Calculated properties

Q: What does HSE give for Cd2Se3S in Pc?
A: The calculated band gap E_g is 1.61 eV.

Task: estimate the GGA-PBEsol result for NbV3O in P4/mmm.
Answer: calculated band gap E_g 0.00 eV

Task: estimate the HSE result for MgMnS2 in Pmn21.
Answer: calculated band gap E_g 3.72 eV

Q: What does HSE give for Cs2CdGeSe4 in C2/c?
A: The calculated band gap E_g is 2.05 eV.

Q: What does HSE give for tin arsenide in Pnnm?
A: The calculated band gap E_g is 0.00 eV.

Task: estimate the HSE result for LaSiAsPH in Pca21.
Answer: calculated band gap E_g 1.02 eV

Q: What does r²SCANh give for HgTi2O5 in P-1?
A: The calculated band gap E_g is 4.43 eV.

Q: What does HSE give for InAl4As5 in I-4?
A: The calculated band gap E_g is 2.14 eV.

Task: estimate the r²SCAN result for tin telluride in Pnma.
Answer: calculated band gap E_g 0.55 eV
In experiments on SnTe (Fm-3m), the band gap is 0.3 eV (0 K).

Q: What does r²SCAN give for LiAu2Sb in Pmmn?
A: The calculated band gap E_g is 0.00 eV.

Q: What does r²SCAN give for Mo3AlGe3Si2 in C2?
A: The calculated band gap E_g is 0.00 eV.

Task: estimate the r²SCAN result for TiTaRe2 in Fm-3m.
Answer: calculated band gap E_g 0.00 eV

Q: What does r²SCAN give for Ti4Ta5O in Immm?
A: The calculated band gap E_g is 0.00 eV.

Q: What does r²SCAN+rVV10 give for Cd2BiSb in P212121?
A: The calculated band gap E_g is 0.00 eV.

Task: estimate the HSE result for tetraphosphorus triselenide in R3m.
Answer: calculated band gap E_g 2.36 eV

Task: estimate the r²SCAN result for Sm3VO7 in P21/c (remark: 4f levels left out).
Answer: calculated band gap E_g 2.50 eV

Q: What does GGA-PBEsol give for ReB in P-6m2?
A: The calculated band gap E_g is 0.00 eV.

Task: estimate the r²SCAN result for Hf4Nb2O13 in Ima2 (no spin).
Answer: calculated band gap E_g 2.45 eV

Task: estimate the r²SCAN result for Cu2MgTiO4 in P2/m.
Answer: calculated band gap E_g 1.03 eV

Q: What does GGA-PBEsol give for Sc2PbB in P63/mmc?
A: The calculated band gap E_g is 0.00 eV.

Task: estimate the HSE result for kesterite-type Ag2ZnGeS4.
Answer: calculated band gap E_g 2.15 eV
In experiments on Ag2ZnGeS4 (phase not stated), the band gap is 2.5 eV (powder).

Q: What does HSE give for Mg3BiSb5 in I212121?
A: The calculated band gap E_g is 1.22 eV.

Q: What does HSE give for Cs3In10Sb7 in Cc?
A: The calculated band gap E_g is 0.46 eV.

Q: What does GGA-PBEsol give for RhIn3 in P63/mmc?
A: The calculated band gap E_g is 0.00 eV.

Q: What does HSE give for Ca2TiSnSi2O10 in P-1?
A: The calculated band gap E_g is 5.11 eV.

Q: What does r²SCAN+U give for Li6CrF8 in I4/mmm?
A: The calculated band gap E_g is 1.95 eV.

Task: estimate the DD-RSH-CAM result for brannerite-type magnesium metavanadate.
Answer: calculated band gap E_g 5.38 eV

Q: What does HSE give for MgTiN2 in I-42d?
A: The calculated band gap E_g is 3.32 eV.

Task: estimate the DD-r²SCANH with spin-orbit coupling result for Pb2TiSnO6 in P4mm.
Answer: calculated band gap E_g 3.80 eV

Q: What does HSE give for MgBeSi2As4 in I-42m?
A: The calculated band gap E_g is 1.06 eV.

Task: estimate the HSE result for MnAl4As2P2Se in Imm2.
Answer: calculated band gap E_g 2.16 eV

Q: What does HSE give for In2SnSe in I-42d?
A: The calculated band gap E_g is 0.00 eV.